Calculated properties

formula & system & theory & remark & result \\
\hline
gas-phase abstraction Ni(dmap)2 + CH3 → Ni(CH3N(CH2)CH2CH(CH3)O)(dmap) + CH4 & dmap: 1-dimethylamino-2-propoxide & transition-state theory with Eckart tunneling on PW6B95-D3(BJ)//ωB97X-D3(BJ) & not checked against measurements; spin-contaminated & base-10 logarithm of the limiting high-pressure rate constant k_∞ in cm³ molecule⁻¹ s⁻¹ at 100 °C -17.4; base-10 logarithm of the limiting high-pressure rate constant k_∞ in cm³ molecule⁻¹ s⁻¹ at 200 °C -16.6; base-10 logarithm of the limiting high-pressure rate constant k_∞ in cm³ molecule⁻¹ s⁻¹ at 300 °C -16.1; base-10 logarithm of the limiting high-pressure rate constant k_∞ in cm³ molecule⁻¹ s⁻¹ at 400 °C -15.6 \\
gas-phase silylation reaction Zr(N(CH3)2)4 + Si2H6 → Zr(N(CH3)2)3(SiH3) + SiH3N(CH3)2 & - & transition-state theory with Eckart tunneling on PW6B95-D3(BJ)//ωB97X-D3(BJ) & not checked against measurements & base-10 logarithm of the limiting high-pressure rate constant k_∞ in cm³ molecule⁻¹ s⁻¹ at 100 °C -21.2; base-10 logarithm of the limiting high-pressure rate constant k_∞ in cm³ molecule⁻¹ s⁻¹ at 200 °C -20.1; base-10 logarithm of the limiting high-pressure rate constant k_∞ in cm³ molecule⁻¹ s⁻¹ at 300 °C -19.4; base-10 logarithm of the limiting high-pressure rate constant k_∞ in cm³ molecule⁻¹ s⁻¹ at 400 °C -18.8 \\
the gas-phase ligand exchange CoCl2 + SiH2Cl2 → CoHCl + SiHCl3 & - & transition-state theory with Eckart tunneling on ωB97M-V//ωB97X-D3(BJ) & not checked against measurements & base-10 logarithm of the limiting high-pressure rate constant k_∞ in cm³ molecule⁻¹ s⁻¹ at 100 °C -21.7; base-10 logarithm of the limiting high-pressure rate constant k_∞ in cm³ molecule⁻¹ s⁻¹ at 200 °C -20.1; base-10 logarithm of the limiting high-pressure rate constant k_∞ in cm³ molecule⁻¹ s⁻¹ at 300 °C -18.9; base-10 logarithm of the limiting high-pressure rate constant k_∞ in cm³ molecule⁻¹ s⁻¹ at 400 °C -18.1 \\
the gas-phase oxygen transfer Ir(Me-amd)(CO) + N2O → IrO(Me-amd)(CO) + N2 & Me-amd: N,N'-dimethylacetamidinate & transition-state theory with Eckart tunneling on ωB97M-V//ωB97X-D3(BJ) & this method missed its lab check on rates; needs a change of spin, so may be far slower; strong spin-orbit coupling is left out; a far lower saddle may exist & log10 of the high-pressure-limit rate constant (cm³ molecule⁻¹ s⁻¹) for the singlet pathway at 100 °C -15.0; log10 of the high-pressure-limit rate constant (cm³ molecule⁻¹ s⁻¹) for the singlet pathway at 200 °C -14.9; log10 of the high-pressure-limit rate constant (cm³ molecule⁻¹ s⁻¹) for the singlet pathway at 300 °C -14.8; log10 of the high-pressure-limit rate constant (cm³ molecule⁻¹ s⁻¹) for the singlet pathway at 400 °C -14.7 \\
gas-phase ligand-exchange reaction SiHCl3 + SnCl4 → SiCl4 + SnHCl3 & - & transition-state theory with Eckart tunneling on r2SCAN-D4//ωB97X-D3(BJ) & not checked against measurements & base-10 logarithm of the limiting high-pressure rate constant k_∞ in cm³ molecule⁻¹ s⁻¹ at 100 °C -34.0; base-10 logarithm of the limiting high-pressure rate constant k_∞ in cm³ molecule⁻¹ s⁻¹ at 200 °C -30.0; base-10 logarithm of the limiting high-pressure rate constant k_∞ in cm³ molecule⁻¹ s⁻¹ at 300 °C -27.4; base-10 logarithm of the limiting high-pressure rate constant k_∞ in cm³ molecule⁻¹ s⁻¹ at 400 °C -25.5 \\
gas-phase reaction Mo(MeCp)(CO)(NO) + SiF(OH)(OSiH3)2 → MoH(OSiF(OSiH3)2)(MeCp)(CO)(NO) & second reactant: a molecular model of a silanol beside a fluoride; surface modeled: silica & transition-state theory with Eckart tunneling on ωB97M-V//ωB97X-D3(BJ) & not checked against measurements; overstated, as the saddle lies below the reactants & base-10 logarithm of the limiting high-pressure rate constant k_∞ in cm³ molecule⁻¹ s⁻¹ at 100 °C -14.3; base-10 logarithm of the limiting high-pressure rate constant k_∞ in cm³ molecule⁻¹ s⁻¹ at 200 °C -15.0; base-10 logarithm of the limiting high-pressure rate constant k_∞ in cm³ molecule⁻¹ s⁻¹ at 300 °C -15.5; base-10 logarithm of the limiting high-pressure rate constant k_∞ in cm³ molecule⁻¹ s⁻¹ at 400 °C -15.8 \\
protonolysis reaction TaI5 + CH3CH(CH3)OH → Ta(CH3CH(CH3)O)I4 + HI in the gas phase & - & transition-state theory with Eckart tunneling on r2SCAN-D4//ωB97X-D3(BJ) & the same calculation in ωB97M-V missed its lab check on rates; overstated, as the saddle lies below the reactants & base-10 logarithm of the limiting high-pressure rate constant k_∞ in cm³ molecule⁻¹ s⁻¹ at 100 °C -13.3; base-10 logarithm of the limiting high-pressure rate constant k_∞ in cm³ molecule⁻¹ s⁻¹ at 200 °C -13.8; base-10 logarithm of the limiting high-pressure rate constant k_∞ in cm³ molecule⁻¹ s⁻¹ at 300 °C -14.1; base-10 logarithm of the limiting high-pressure rate constant k_∞ in cm³ molecule⁻¹ s⁻¹ at 400 °C -14.3 \\
gas-phase silylation Ti(CH3)2Cp2 + Si2H6 → Ti(SiH3)(CH3)Cp2 + SiH3CH3 & - & transition-state theory with Eckart tunneling on PBE0-D3(BJ)//ωB97X-D3(BJ) & not checked against measurements; part of the path wasn't followed, so the barrier may be higher & base-10 logarithm of the limiting high-pressure rate constant k_∞ in cm³ molecule⁻¹ s⁻¹ at 100 °C -40.4; base-10 logarithm of the limiting high-pressure rate constant k_∞ in cm³ molecule⁻¹ s⁻¹ at 200 °C -35.0; base-10 logarithm of the limiting high-pressure rate constant k_∞ in cm³ molecule⁻¹ s⁻¹ at 300 °C -31.5; base-10 logarithm of the limiting high-pressure rate constant k_∞ in cm³ molecule⁻¹ s⁻¹ at 400 °C -29.0 \\
the gas-phase oxidative addition Pt(CH3)2(CO) + H2O → PtH(CH3)2(OH)(CO) & - & transition-state theory with Eckart tunneling on PBE0-D3(BJ)//ωB97X-D3(BJ) & the same calculation in ωB97M-V missed its lab check on rates; may be far slower at low pressure & base-10 logarithm of the limiting high-pressure rate constant k_∞ in cm³ molecule⁻¹ s⁻¹ at 100 °C -29.0; base-10 logarithm of the limiting high-pressure rate constant k_∞ in cm³ molecule⁻¹ s⁻¹ at 200 °C -25.7; base-10 logarithm of the limiting high-pressure rate constant k_∞ in cm³ molecule⁻¹ s⁻¹ at 300 °C -23.5; base-10 logarithm of the limiting high-pressure rate constant k_∞ in cm³ molecule⁻¹ s⁻¹ at 400 °C -21.9 \\
gas-phase ligand-transfer reaction leading from MoCl5 + Al(N(CH3)2)3 to Mo(N(CH3)2)Cl4 + Al(N(CH3)2)2Cl & - & transition-state theory with Eckart tunneling on PW6B95-D3(BJ)//ωB97X-D3(BJ) & not checked against measurements; in ωB97M-V at 300 °C it's limited by collisions, so only an upper bound; overstated, as the saddle lies below the reactants & base-10 logarithm of the limiting high-pressure rate constant k_∞ in cm³ molecule⁻¹ s⁻¹ at 100 °C -9.7; base-10 logarithm of the limiting high-pressure rate constant k_∞ in cm³ molecule⁻¹ s⁻¹ at 200 °C -9.6; base-10 logarithm of the limiting high-pressure rate constant k_∞ in cm³ molecule⁻¹ s⁻¹ at 300 °C -9.6; base-10 logarithm of the limiting high-pressure rate constant k_∞ in cm³ molecule⁻¹ s⁻¹ at 400 °C -9.5 \\
gas-phase protolysis Rh(C2H4)2(acac) + HBr → Rh(C2H4)2Br + Hacac & Hacac: acetylacetone (enol), acac: acetylacetonate & transition-state theory with Eckart tunneling on ωB97M-V//ωB97X-D3(BJ) & this method missed its lab check on rates & base-10 logarithm of the limiting high-pressure rate constant k_∞ in cm³ molecule⁻¹ s⁻¹ at 100 °C -15.5; base-10 logarithm of the limiting high-pressure rate constant k_∞ in cm³ molecule⁻¹ s⁻¹ at 200 °C -15.0; base-10 logarithm of the limiting high-pressure rate constant k_∞ in cm³ molecule⁻¹ s⁻¹ at 300 °C -14.7; base-10 logarithm of the limiting high-pressure rate constant k_∞ in cm³ molecule⁻¹ s⁻¹ at 400 °C -14.4 \\
gas-phase abstraction by H from Al(N(CH3)2)3, giving Al(CH3NCH2)(N(CH3)2)2 + H2 & - & transition-state theory with Eckart tunneling on PBE0-D3(BJ)//ωB97X-D3(BJ) & - & base-10 logarithm of the limiting high-pressure rate constant k_∞ in cm³ molecule⁻¹ s⁻¹ at 100 °C -10.3; base-10 logarithm of the limiting high-pressure rate constant k_∞ in cm³ molecule⁻¹ s⁻¹ at 200 °C -10.2; base-10 logarithm of the limiting high-pressure rate constant k_∞ in cm³ molecule⁻¹ s⁻¹ at 300 °C -10.2; base-10 logarithm of the limiting high-pressure rate constant k_∞ in cm³ molecule⁻¹ s⁻¹ at 400 °C -10.1 \\
homogeneous gas-phase protolytic reaction between Ta(OH)3Br2 and H2O producing Ta(OH)4Br and HBr & - & transition-state theory with Eckart tunneling on r2SCAN-D4//ωB97X-D3(BJ) & the same calculation in ωB97M-V missed its lab check on rates; overstated, as the saddle lies below the reactants & base-10 logarithm of the limiting high-pressure rate constant k_∞ in cm³ molecule⁻¹ s⁻¹ at 100 °C -12.2; base-10 logarithm of the limiting high-pressure rate constant k_∞ in cm³ molecule⁻¹ s⁻¹ at 200 °C -12.6; base-10 logarithm of the limiting high-pressure rate constant k_∞ in cm³ molecule⁻¹ s⁻¹ at 300 °C -12.9; base-10 logarithm of the limiting high-pressure rate constant k_∞ in cm³ molecule⁻¹ s⁻¹ at 400 °C -13.0 \\
the gas-phase ligand exchange SiH2Br2 + SiH4 → SiH3Br + SiH3Br & - & transition-state theory with Eckart tunneling on r2SCAN-D4//ωB97X-D3(BJ) & not checked against measurements & base-10 logarithm of the limiting high-pressure rate constant k_∞ in cm³ molecule⁻¹ s⁻¹ at 100 °C -35.6; base-10 logarithm of the limiting high-pressure rate constant k_∞ in cm³ molecule⁻¹ s⁻¹ at 200 °C -30.8; base-10 logarithm of the limiting high-pressure rate constant k_∞ in cm³ molecule⁻¹ s⁻¹ at 300 °C -27.5; base-10 logarithm of the limiting high-pressure rate constant k_∞ in cm³ molecule⁻¹ s⁻¹ at 400 °C -25.3 \\
homogeneous gas-phase protolytic reaction between Ga(C2H5)2F and HF producing Ga(C2H5)F2 and C2H6 & - & transition-state theory with Eckart tunneling on CCSD(T)//ωB97X-D3(BJ) & the same calculation in ωB97M-V missed its lab check on rates; its basis overbinds saddles with such heavy atoms, so the barrier is probably too low & base-10 logarithm of the limiting high-pressure rate constant k_∞ in cm³ molecule⁻¹ s⁻¹ at 100 °C -17.9; base-10 logarithm of the limiting high-pressure rate constant k_∞ in cm³ molecule⁻¹ s⁻¹ at 200 °C -16.9; base-10 logarithm of the limiting high-pressure rate constant k_∞ in cm³ molecule⁻¹ s⁻¹ at 300 °C -16.2; base-10 logarithm of the limiting high-pressure rate constant k_∞ in cm³ molecule⁻¹ s⁻¹ at 400 °C -15.7 \\
homogeneous gas-phase protolytic reaction between SiH2I2 and CH3CH2OH producing SiH2IOCH2CH3 and HI & - & transition-state theory with Eckart tunneling on r2SCAN-D4//ωB97X-D3(BJ) & the same calculation in ωB97M-V missed its lab check on rates & base-10 logarithm of the limiting high-pressure rate constant k_∞ in cm³ molecule⁻¹ s⁻¹ at 100 °C -17.5; base-10 logarithm of the limiting high-pressure rate constant k_∞ in cm³ molecule⁻¹ s⁻¹ at 200 °C -17.0; base-10 logarithm of the limiting high-pressure rate constant k_∞ in cm³ molecule⁻¹ s⁻¹ at 300 °C -16.6; base-10 logarithm of the limiting high-pressure rate constant k_∞ in cm³ molecule⁻¹ s⁻¹ at 400 °C -16.4 \\